First-principles data

The etch step (*Ge)SiH3 + *Ge-H → *Ge + *Ge + SiH4(g) (SiH4 leaving, with a neighbour's H; once the site has reacted with 2 H2) on hydrogen-passivated Si<sub>0.5</sub>Ge<sub>0.5</sub>(100)-2×1 surface with a single H bonded to every dimer atom (initial coordination shell of the reacting Si: 3 H at 1.48, 1.48 and 1.49 Å plus 1 Ge at 2.39 Å, scissile bond 2.39 Å, supercell area 1.22 nm²) was studied in HSE06-D3(BJ)//r2SCAN+rVV10 with a ωB97M-V cluster correction (remark: not checked against measurements; may include the relief of strain in an etched pit; one random arrangement of the alloy), where its reaction energy (to the adsorbed products, before desorption) equals 1.09 eV. the reaction Co(Me-amd)2* + H* → Co(Me-amd)* + HMe-amd* on Co/Si-terminated CoSi2(110) (HMe-amd: N,N'-dimethylacetamidine, Me-amd: N,N'-dimethylacetamidinate) was studied in rev-vdW-DF2 (remark: this method puts whole depositions too far uphill), where its reaction energy (each species adsorbed separately) equals -2.24 eV. the reaction Ru(dmpd)2* → Ru(CH3C(CH)CHC(CH2)CH3)(dmpd)* + H* on Ru(0001) (dmpd: 2,4-dimethylpentadienyl) was studied in r2SCAN+rVV10//rev-vdW-DF2 (remark: this method puts whole depositions too far uphill), where its reaction energy (each species adsorbed separately) equals -3.22 eV. C<sub>2</sub>H<sub>4</sub>* → CH<sub>2</sub>CH* + H* on Si-terminated HfSi(210) (b < c < a) was studied in optB88-vdW//rev-vdW-DF2 (remark: not checked against measurements), where its reaction energy (each species adsorbed separately) equals -0.04 eV. C<sub>2</sub>H<sub>5</sub>(ads) → CH<sub>3</sub>CH(ads) + H(ads) on Al/Cu-terminated θ-CuAl<sub>2</sub>(101) was studied in optB88-vdW//rev-vdW-DF2 (remark: not checked against measurements), where its reaction energy (each species adsorbed separately) equals 0.59 eV. the reaction CH2CCC* → CHCCC* + H* on Sc/Si-terminated ScSi(010) (axes c < a < b) was studied in rev-vdW-DF2 (remark: not checked against measurements), where its reaction energy (each species adsorbed separately) equals 0.41 eV. Within r2SCAN on r2SCAN+rVV10 geometries, the reaction La-O + HBr → La-Br + H-O of one molecule with one La-O bond in La<sub>2</sub>Si<sub>2</sub>O<sub>7</sub> in non-crystalline form (at a representative 2.64 Å La–O bond, with the attacked La coordinated by 8 O, and the leaving O by 1 Si and 3 La at 94°, 98° and 113° to that bond) (remark: the same calculation in r2SCAN+rVV10 missed its lab check on reaction energies; a learned potential made the glass; other bonds change too; the search is unsure in glasses with a metal; the molecule falls apart with no barrier; the attacked bond doesn't fully break) is found to have a reaction energy (from the free gas and the empty glass, negative if favourable) of 0.47 eV. the reaction NiCl2* + Si* → NiCl* + SiCl* on Ni(111) was studied in RPBE//rev-vdW-DF2 (remark: this method puts whole depositions too far uphill), where its reaction energy (each species adsorbed separately) equals -0.27 eV. Mo(acac)(ads) + O(ads) → Mo(ads) + CH<sub>3</sub>C(O)<sub>2</sub>CHC(CH<sub>3</sub>)O(ads) on Mo(111) (acac: acetylacetonate) was studied in rev-vdW-DF2 (remark: this method puts whole depositions too far uphill), where its reaction energy (each species adsorbed separately) equals 0.67 eV. the reaction hfac* → CF3C(O)CC(CF3)O* + H* on Ir(100) (hfac: hexafluoroacetylacetonate) was studied in r2SCAN+rVV10//rev-vdW-DF2 (remark: not checked against measurements), where its reaction energy (each species adsorbed separately) equals -0.36 eV. Within rev-vdW-DF2, AlH<sub>2</sub>(dmap)* → AlH<sub>2</sub>* + dmap* on the Al-terminated Ni<sub>2</sub>Al<sub>3</sub>(10-11) surface (dmap: 1-dimethylamino-2-propoxide) (remark: this method puts whole depositions too far uphill) is found to have a reaction energy (each species adsorbed separately) of 0.15 eV. Within HSE06-D3(BJ)//r2SCAN+rVV10 with a CCSD(T) cluster correction, the etch step Cl(g) → Cl (on the site's own Si), with the surface's Si-Si parted (the first reaction of Cl• near the Si-Si chain bond of (*Si)(*SiH)2SiCl) on Si(110) whose top-layer Si atoms each carry one H (surface area of 1.25 nm² per cell) (remark: not checked against measurements; without the halogen atom's spin-orbit coupling) is found to have a reaction energy (from the separated reactants to the product) of -1.51 eV.